Crystal	Space group	Method	Energy relative to the R-3m structure [meV/atom]
Bi2Se2Te	R3m	r2SCAN+D3(BJ)	-42.18